Calculated properties

NaNbO₃ (space group Pna2₁) / r2SCANh / calculated electronic band gap: 3.76 eV [lab value: NaNbO3 (Pbcm): band gap 3.48 eV]